DFT results

* C8H10Br2CdN6O2 (P-1): r2SCAN+rVV10 nearest neighbours (N–H) 1.01 Å, nearest neighbours (C–H) 1.08 Å, nearest neighbours (C–O) 1.24 Å, nearest neighbours (C–N) 1.33 Å, nearest neighbours (Cd–N) 2.26 Å, nearest neighbours (H–Br) 2.42 Å
* Fe₂NiPt₈ (C2/m): DFT (r2SCAN) sizes of spin moments (with spin-orbit coupling, Fe) 3.42 μB, sizes of spin moments (with spin-orbit coupling, Ni) 0.98 μB, sizes of spin moments (with spin-orbit coupling, Pt) 0.31 μB, net spin moment (with spin-orbit coupling) 9.95 μB per formula unit
* Sc₅SbTe₄ (I4/m): r2SCAN+rVV10 colour CIELAB (L*) 57, colour CIELAB (a*) 2, colour CIELAB (b*) -8, colour CIELAB (C*) 8
* HfIrGe (Pnma): DFT (r2SCAN) unscreened plasma energy of free electrons 2.83 eV, least unscreened plasma energy over polarisations 2.60 eV, lowest plasmon 21.66 eV, sunlight absorbed by an opaque piece 51 %, daylight through a 10 nm film 23 %, width of hyperbolic range 0.00 eV
* C₂₈H₂₈Cu₂I₂N₆S₂ (P1̄): r2SCAN+rVV10 electrons per atom (filled shells, C 2p) 2.7, band centre from the valence band top (filled shells, C 2p) -6.21 eV, electrons per atom (filled shells, S 3p) 3.8, band centre from the valence band top (filled shells, S 3p) -3.79 eV, electrons per atom (filled shells, I 5p) 5.6, band centre from the valence band top (filled shells, I 5p) -2.09 eV
* C₁₂H₁₄MgN₄O₁₀ (P1̄): r2SCAN+rVV10 electrons per atom (filled shells, C 2p) 2.4, band centre from the valence band top (filled shells, C 2p) -5.18 eV, electrons per atom (filled shells, O 2p) 4.8, band centre from the valence band top (filled shells, O 2p) -2.73 eV, electrons per atom (filled shells, N 2p) 3.7, band centre from the valence band top (filled shells, N 2p) -6.10 eV
* Li₂AgAl₂ (R3̄m): DFT (r2SCAN) mean Bader charge (Li) 0.84 e, mean Bader charge (Ag) -2.39 e, mean Bader charge (Al) 0.35 e
* RuSi₂ (Cmce): DFT (r2SCAN) mean electron effective mass 1.30 electron masses
* CaAc₂H₈ (Immm): DFT (r2SCAN) volume 12.9 Å³ per atom
* Y₂PdZn (P4/mmm): DFT (r2SCAN) nearest neighbours (Y–Pd) 3.03 Å, nearest neighbours (Y–Zn) 3.08 Å
* K₇Cu₃O₈ (P1̄): r2SCAN shifted to the HSE06 gap theoretical onset above band gap 0.03 eV, onset of direct absorption at 10 per μm 2.69 eV, direct absorption at 589 nm 0.00 per μm, efficiency of an ideal solar cell 0.5 μm thick by direct absorption 9.6 %
* PbPtPuO6 (P-31c): DFT (r2SCAN) volume 15.0 Å³ per atom
* Mg2CuIn (Amm2): DFT (r2SCAN) nearest neighbours (Cu–In) 2.67 Å, nearest neighbours (Mg–Cu) 2.73 Å
* Pd₅Ag₂Zn (I4/mmm): DFT (r2SCAN) colour CIELAB (L*) 83, colour CIELAB (a*) -1, colour CIELAB (b*) 6, colour CIELAB (C*) 6
* YGaGe (Cc): DFT (r2SCAN) permittivity at 633 nm (ε1) 1.8, permittivity at 633 nm (ε2) 20
* C6H14Cl2Na2O9S2 (C2/c): r2SCAN+rVV10 shifted to the HSE06 gap refractive index at long wavelengths 1.57, electronic permittivity 2.45, refractive index at 589 nm 1.58, birefringence at long wavelengths 0.064, birefringence at 589 nm 0.068, Abbe number 67